{"compound": "tetragonal Ir2NiO6", "space_group": "P42/mnm, No. 136", "system": "(001) slab, 18.5 Å film", "method": "PBEsol", "DOS near E_F (about ±0.2 eV) [states/eV per atom]": 0.605, "largest local spin magnetic moment μ_spin [μ_B]": 1.202}